Simulation summary

Task: estimate the r²SCAN result for CrB-type scandium monosilicide [Cmcm, #63] (5 GPa).
Answer: density of states within about 0.2 eV of the Fermi level 0.468 states/eV per atom and mean Fermi velocity 4.728 10⁵ m/s

Task: estimate the HSE06 result for AlNi2W [P4/mmm, #123].
Answer: density of states within about 0.2 eV of the Fermi level 0.616 states/eV per atom and mean Fermi velocity 5.177 10⁵ m/s

Task: estimate the BLYP result for Cu4YZn2 [I4/mmm, #139] ((001)-plane biaxial strain: +2.25%, cell clamped out of plane).
Answer: density of states within about 0.2 eV of the Fermi level 0.463 states/eV per atom

Q: What does HSE06 give for Ag4GaMgZn2 [P4/mmm, #123] (using the MgPd4Zn2Ga cell parameters)?
A: The density of states within about 0.2 eV of the Fermi level is 0.184 states/eV per atom.

Task: estimate the PBEsol result for SeTi3 [Cmcm, #63].
Answer: density of states within about 0.2 eV of the Fermi level 0.783 states/eV per atom

Q: What does PBEsol give for Sc2GeS [P63/mmc]?
A: The density of states within about 0.2 eV of the Fermi level is 0.460 states/eV per atom, the shear modulus (Hill average) is 36.04 GPa, the Young's modulus (Hill average) is 95.11 GPa, the elastic constant C11 is 104.9 GPa, the elastic constant C12 is 71.42 GPa and the elastic constant C13 is 70.88 GPa.

Task: estimate the HSE06 result for Pt5Mg [P4/mmm] (on the lattice of Pt5Ag).
Answer: density of states within about 0.2 eV of the Fermi level 0.839 states/eV per atom

Q: What does PBEsol give for AlFeMn2 [P4/mmm, #123]?
A: The density of states within about 0.2 eV of the Fermi level is 0.786 states/eV per atom, the mean Fermi velocity is 2.579 10⁵ m/s, the spin polarisation near the Fermi level is 8.02 %, the shear modulus (Hill average) is 99.49 GPa, the Young's modulus (Hill average) is 253.9 GPa and the elastic constant C11 is 358.9 GPa.